Simulation summary

| crystal | symmetry | system | method | result | experimental value |
|---|---|---|---|---|---|
| Pt2AuAg | No. 10 | (001) biaxial strain, ε = +0.75% | GGA-PBEsol | distance from gold to the furthest atom in its first coordination sphere 2.833 Å; lattice strain Δd/d0 of the (001) planes -0.733 % | - |
| brookite TiO2 | No. 61 | - | GGA-PBE | effective mass of electrons 1.82 m0 | TiO2 (anatase, I41/amd): electron mass = 1 m_e (single crystal) |